Simulation summary

r²SCAN+rVV10 gives the etch step *Ga + *NH + HF(g) + HF(g) → *Ga-F + *NH-H + HF(g) (HF splitting its H-F bond over Ga and NH, with a second HF as the proton's relay) on GaN(10-10), with one NH2 on each top Ga and one H on each top N (0.99 nm² cell) (remark: other bonds change too; the saddle covers only a later part of the step; the saddle may be that of another motion; so low a frequency is only rough) a lower bound on the magnitude of the TS imaginary frequency of 43 cm⁻¹.

DFT-r2SCAN gives an O atom (bonded to 4 In; 2.95 Å from the defect) at interstitial H (charge -1; as a hydroxyl; nearest metals Zn at 2.5 Å, In at 2.6 Å, In at 2.6 Å, In at 2.7 Å and In at 3.1 Å) in amorphous InZnO_x (In/Zn = 5/1) (remark: such values missed their lab check; a learned potential made the glass; it may ionize in a larger cell; metals trap two of the electrons, and in HSE06 such forms are almost never as stable as charge +1; includes a lasting rearrangement of the glass) a ¹⁷O C_Q of 3.02 MHz and an asymmetry ηQ of the quadrupole coupling tensor of 0.34.

RPBE on rescaled r²SCAN geometries predicts that one additional Cl atom incorporated in an amorphous Ru80P20 matrix (mean over cells, without zero-point energy) (remark: not checked against measurements; a most stable site has a host atom moved to another place, and a lower one may have been missed; a site's energy may be too low, if the glass itself settled; a learned potential made the glass) has a dissolution energy per atom from gaseous Cl2 at the most stable site of 2.02 eV.

RPBE predicts that an adsorbed Au monomer on Cu(110) stretched biaxially by 1.5% (remark: not checked against measurements) has a lowest-barrier direction's hop activation energy of 0.326 eV, an activation energy for surface diffusion by hopping, second-lowest-barrier direction of 0.821 eV and an exchange diffusion barrier with a surface atom of 0.360 eV.

PBE0-D3(BJ) on r²SCAN+rVV10 geometries gives the reaction La-O + HF → La-F + H-O of one molecule with one La-O bond in La2Hf2O7 (amorphous) (at one 2.58 Å bond picked as typical, with the attacked La bonded to 9 O, and the leaving O to 2 Hf and 2 La at angles of 92°, 98° and 140° to the bond) (remark: a learned potential made the glass) a calculated Γ-point band gap of the cell before the molecule is introduced of 6.05 eV.

HSE06-D3(BJ)//r²SCAN+rVV10 predicts that the reaction Cl* → Cl(g) (desorption of a radical) at a surface Al atom on otherwise uncovered (110) surface of AlSb (a neighbouring Sb bears nothing, 1.61 nm² cell) (remark: not checked against measurements) has an energy change on desorption of 3.40 eV.

rev-vdW-DF2 predicts that Mo(C6H6)2 adsorbed on Si-terminated tetragonal MoSi2(112) precovered with 19.4 Mo per nm² (1.65 nm² cell) (remark: the surface itself rearranges; an adsorbed state may be short-lived) has a sum of net atomic Bader charges over the adsorbate of -2.13 e, an adsorbate-induced work function change of -0.54 eV and a largest harmonic frequency of the adsorbed species of 3068 cm⁻¹.

r²SCAN+rVV10 predicts that a surface Ge atom (bonded to 3 Ge, and to Al of the adsorbate; 0.3 Å below the adsorbate-free surface's top heavy atom) beside reacted AlEt3 (split into C4H10Al (on Ge) and C2H5 (on Ge)) on clean Ge(100)-p(2×2) surface with asymmetric dimers (coverage 0.78 per nm²) (remark: other products may be lower) has a length of the shortest germanium–germanium bond of 2.46 Å, a maximum Ge–Ge bond length of 2.51 Å and a surface–adsorbate Ge–Al bond length of 2.44 Å.

r²SCAN+rVV10 gives GaN (wurtzite), Sr content 4.17% and Si content 4.17% of cation sites (stress-free, one quasi-random Ga44Sr2Si2N48 cell, uniform polarization reversal through the layered hexagonal structure) (remark: this method missed its lab check; real films switch at far lower fields) an intrinsic coercive field from the maximum slope of the switching path, forward of 43.9 MV/cm and an intrinsic coercive field for backward switching, from the steepest slope of the energy path of 44.5 MV/cm.

HSE06-D3(BJ)//r²SCAN+rVV10 predicts that the etch step (*Si)2Si(OH)2 + H2O(g) + H2O(g) → (*Si)Si(OH)3 + *SiH + H2O(g) (H2O breaking the Si-Si back bond, with a second H2O as the proton's relay; once the site has reacted with 1 H2O) on Si0.5Ge0.5(100)(2×1) with two H per dimer (one on each atom) (at the Si that starts bonded to O at 1.64, O at 1.65, Si at 2.36 and Si at 2.36 Å, whose 2.36 Å bond breaks, 1.22 nm² cell) (remark: its k-points omit Γ, so the gap may be too wide; one random arrangement of the alloy) has a calculated HOMO–LUMO gap of the thin slab before the step, including surface states of 2.11 eV, a vacuum-referenced highest occupied eigenvalue of the slab prior to the step of -5.20 eV, a vacuum-referenced lowest unoccupied eigenvalue of the slab prior to the step of -3.09 eV, a calculated energy gap Eg of the thin slab with its surface states at the transition state of 1.69 eV, a calculated gap between the highest occupied and lowest unoccupied levels of the thin slab, surface states included, after the step and loss of any gaseous product of 2.20 eV and a vacuum-referenced energy of the slab's highest occupied state after reaction and desorption of any volatile product of -5.36 eV.

HSE06 on r²SCAN geometries predicts that S-doped GaAlAs2 (P-4m2, 3.12% of As sites substituted, 6.8×10²⁰ cm⁻³) (ordered alloy, periodic array of neutral dopants, at the undoped r2SCAN lattice, no spin-orbit coupling) (remark: this method missed its lab check) has a calculated ΔEg on doping (host-like band edges) of -0.024 eV.

DFT-r2SCAN predicts that an O atom (bonded to 1 Ga and 2 Zn; 2.98 Å from the defect) at an O vacancy (charge +2; the missing O was bonded to 2 Ga and 1 Zn; nearest metals Ga at 2.3 Å, Zn at 2.3 Å, Ga at 2.4 Å, Ga at 3.1 Å and Ga at 3.4 Å) in amorphous GaZnO_x (Ga/Zn = 2/1) (remark: such values missed their lab check; a learned potential made the glass; the sign means little, as η is near 1) has a ¹⁷O C_Q of -3.74 MHz and an asymmetry ηQ of the quadrupole coupling tensor of 0.92.

PBEsol (partly with r²SCAN force constants) + T-matrix and Boltzmann transport predicts that interstitial F in α-Ga2O3 (R-3c) (charge -1, no free-carrier scattering, 1e20 defects/cm³) (remark: the same calculation in r2SCAN missed its lab check on dopants that give free carriers; the defect's scattering is probably a little low) has a mean defect-induced phonon scattering rate at 1.5 THz of 0.74 ns⁻¹, a mean defect-induced phonon scattering rate at 2 THz of 2.4 ns⁻¹, a mean defect-induced phonon scattering rate at 3 THz of 22 ns⁻¹, a mean defect-induced phonon scattering rate at 4 THz of 64 ns⁻¹, a mean defect-induced phonon scattering rate at 6 THz of 79 ns⁻¹ and a mean defect-induced phonon scattering rate at 8 THz of 100 ns⁻¹.

PBEsol ΔSCF on r²SCAN+rVV10 geometries gives a surface Zr atom (bonded to 5 O, and to F of the adsorbate; 1.0 Å below the adsorbate-free surface's top heavy atom) beside the adsorbed product of the step WF5* → WF4* + F* (earlier: WF6 dissociates at its bond to F) on clean monoclinic ZrO2(-111) surface (coverage 0.75 per nm²) (remark: its lab check passed, but had no case like this; the product may have lower forms; less sure for a transition metal in a compound) a ΔEB(Zr 3d5/2) relative to the substrate line of 0.44 eV.

r²SCAN+rVV10 gives the reaction Ca* + WCl6(g) → [1 W in Ca's place, with 4 Cl adsorbed]* + CaCl2(g) at a top Ca atom (originally bonded to 5 O) on bare CaO(100) (1.37 nm² cell) (remark: not checked against measurements) a conversion-step reaction energy (negative = exothermic) of -5.62 eV.

PBEsol on rescaled r²SCAN geometries gives Cl_{i} diffusion in W2C (No. 162) (remark: not checked against measurements; the barrier for three-dimensional diffusion is at rougher settings; reaching this path from the most stable site may cost more) a classical energy barrier to three-dimensional migration (no ZPE) of 2.39 eV and a 3D diffusion barrier with r2SCAN zero-point correction of 2.38 eV.

HSE06-D3(BJ)//r²SCAN+rVV10 gives the reaction O-AlMeCl* + H2O2 → O-AlCl(OOH)* + CH4 (co-reactant's ligand exchange; following O-H* + AlMe2Cl → O-AlMeCl* + CH4; the grafted Al is bonded to one O and one OH of the surface) on SiO2(101) (α-cristobalite, 4.9 single silanols/nm²) (1.63 nm² cell) (remark: r2SCAN+rVV10 missed its lab check on barriers) an Ea (from the adsorbed state) of 1.13 eV, an ETS relative to the separated reactants of 0.29 eV and an activation barrier for the reverse reaction, starting from the adsorbed products of 1.84 eV.

DFT-HSE06 predicts that Sn_{As} in Al4Sb3As (No. 215) (an ordered alloy) (remark: not checked against measurements) has a most positive thermodynamically stable charge state of 0.00 e and a lowest value of q among the stable charge states of -1 e.

r²SCAN on HSE06 geometries predicts that La_{Hf} in zircon-type HfSiO4 (charge +1, spin 1, about C1 symmetry, nucleus: O with 1 Si at 1.66 Å and 2 Hf at 2.19 to 2.29 Å, 2.25 Å from the atom with the most spin) (remark: the defect's images may have set the spin's place; in a test radical the isotropic part was over 25% off the all-electron value) has a Fermi contact hyperfine coupling a_iso of ¹⁷O of -32.3 MHz and a uniaxial hyperfine constant b of the oxygen-17 nucleus (A∥ = a + 2b) of -27.5 MHz.

RPBE predicts that Ga segregant at the Ti-terminated Mo(110)/TiN(111) coincidence interface (one solute atom per 0.98 nm², matched at 14:13 surface cells, rotated by 0.8°, TiN strained by 0.2% and -2.7%) (remark: the same calculation in r2SCAN missed its lab check; an idealized interface, with no sites tried inside the TiN) has a Rice-Wang change in work of separation per solute atom, solute on the TiN fracture surface (negative if embrittling) of -0.13 eV.

HSE06 on r²SCAN+rVV10 geometries predicts that planar-constrained hexagonal h-Zn0.67Mg0.33O doped with Ga on 4.17% of cation sites and charge-balanced by 2.08% cation vacancies (stress-free, one quasi-random Zn29Mg16Ga2O48 cell) (remark: this method missed its lab check) has a calculated energy band gap (counting any defect levels) of 3.09 eV.

RPBE + harmonic transition-state theory on rescaled r²SCAN geometries and vibrations predicts that Ar migration by the interstitial mechanism in Ti5Si3 (P63/mcm) (in the fastest direction, along [001], under 1 bar of Ar, as if the solution stayed dilute and no compound formed) (remark: not checked against measurements; one saddle of the network is mostly a move of host atoms, with an assumed prefactor) has a log₁₀ of the permeability Φ (atoms m⁻¹ s⁻¹) at 100 °C of -84.0, a log₁₀ of the permeability Φ (atoms m⁻¹ s⁻¹) at 400 °C of -40.1 and a log₁₀ of the permeability Φ (atoms m⁻¹ s⁻¹) at 800 °C of -19.7.

DFT-HSE06 gives a H_{i}-Mg_{Hf} pair in HfZrO4 (No. 7) (polar orthorhombic phase, Hf and Zr in alternate (001) planes, charge 0, spin 1/2, about C1 symmetry, nucleus: Hf with 7 O at 2.02 to 2.27 Å, 2.27 Å from the atom with the most spin) (remark: this charge is never the stable one) a local spin population from Voronoi analysis of -0.011 electrons, a spin-up minus spin-down p occupation in the atom's PAW sphere of -0.001 electrons and an atomic d spin population ρd (PAW sphere) of -0.011 electrons.

LAK ΔSCF on r²SCAN geometries predicts that an O atom (neighbours Ga at 1.85 Å (which has 4 O), In at 2.00 Å (5 O), In at 2.03 Å (5 O); 2.68 Å from the defect) at an O vacancy holding one H (charge +1; as H on metal; the missing O was bonded to 3 In and 1 Ga; nearest metals Ga at 1.9 Å, In at 2.3 Å, In at 2.6 Å, In at 2.7 Å and Ga at 3.6 Å) in amorphous In-Ga oxide (In:Ga = 1:1) (remark: not checked against measurements; a learned potential made the glass; without the cell's charged background, about 0.2 eV higher per unit of positive charge) has an O 1s BE shift vs. mean O BE of the defect-free film of 0.38 eV.

PBEsol ΔSCF on r²SCAN geometries predicts that a Si_{C}-B_{C} pair in 4H-SiC (No. 186) (4H polytype, charge +1, on the C site with 4 Si at 1.89 Å, atom: C with 4 Si at 1.89 to 1.91 Å, 3.3 Å from the defect) (remark: such values missed their lab check) has a C 1s XPS chemical shift vs. the equivalent site in the defect-free crystal of 0.49 eV and a C 1s binding energy minus its site-averaged value in the defect-free lattice of 0.52 eV.

rev-vdW-DF2 gives CH3CH(CH3)CH3 adsorbed on Al-terminated D023-ZrAl3(110) a ΔZPE of adsorption of 0.01 eV, a sum of net atomic Bader charges over the adsorbate of -0.08 e, a ΔΦ_ads at an area of 1.47 nm² per adsorbate of -0.05 eV and a largest harmonic frequency of the adsorbed species of 2991 cm⁻¹.

optB86b-vdW on r²SCAN geometries predicts that Zn migration by the vacancy mechanism in Ni2Al3 (P-3m1) (on Al's site, paired with a vacancy of Al) (remark: the same calculation in r2SCAN missed its lab check; an upper bound) has a diffusion activation energy at constant vacancy concentration of 0.62 eV.

rev-vdW-DF2 predicts that out-diffusion of fluorine at the stepped (211) surface of rhodium (1.4 F atoms/nm², from its most stable site 2.15 to 4.3 Å deep to that up to 2.15 Å deep) (remark: not checked against measurements; metastable, as a structure with a displaced host atom lies lower; the saddle leads to a state with a displaced host atom; not the effective barrier, as the route passes a lower minimum that would trap the atom) has a transition-state energy relative to the initial state, excluding zero-point energy of 0.20 eV.

PBEsol on HSE06 geometries predicts that Lu on Hf's site next to Nb on Hf's site in monoclinic HfO2 (P21/c) (charge -1, spin 1/2, about C1 symmetry, nucleus: Lu with 7 O at 2.15 to 2.34 Å, part of the defect, 3.29 Å from the atom with the most spin) (remark: the isotropic part lacks core polarization) has an A_iso(¹⁷⁵Lu) of 14.7 MHz and an anisotropic ¹⁷⁵Lu hyperfine constant b (A∥ = a + 2b) of 0.85 MHz.

LAK on r²SCAN geometries gives an O atom (bonded to 1 Ga and 3 Zn at 1.90 to 2.12 Å) in amorphous In-Ga-Zn oxide (In:Ga:Zn = 1:3:6) (defect-free, quenched sample 7) (remark: such values missed their lab check; a learned potential made the glass) a ¹⁷O C_Q of 1.22 MHz.

r²SCAN+rVV10 predicts that the band of the symmetric C-H stretch of CH3 bonded to three Ru (one mode per cell) at the reacting site after the step AlMe2(OiPr) → AlMe(OiPr)* + Me* on bare Ru(0001) (1.0 nm² cell) (remark: not checked against measurements; the product may have lower forms) has an IR intensity per cell with the field normal to the surface of 0.0 km/mol.

DFT-r2SCAN predicts that the C vacancy near the interface of an Al2O3 layer on 4H-SiC(0001) (1.4 Å into the 4H-SiC from interface 1, the Si face, (0001), of 4H-SiC against Al2O3, at a site bonded to 4 Si) (remark: one site in one model; one charge is only metastable; the same calculation in HSE06 missed its lab check) has a defect level (0/-1) above EV of 4H-SiC of 2.61 eV.